First-principles data

Formula  System  Theory  Remark  Oxygen-17 hyperfine interaction tensor eigenvalue closest to zero [MHz]  Intermediate-magnitude principal value of the ¹⁷O hyperfine tensor [MHz]  ¹⁷O principal hyperfine coupling constant (largest in magnitude) [MHz]  Core-polarisation term of the isotropic ¹⁷O HFCC [MHz]
low quartz (SiO2)  As_Si-Al_Si complex, charge -1, spin 1/2, about C1 symmetry, nucleus: O with 1 As at 1.69 Å and 1 Al at 1.75 Å, 1.69 Å from the atom with the most spin  HSE06  this charge is never the stable one  -4.61  -4.86  -39.8  8.55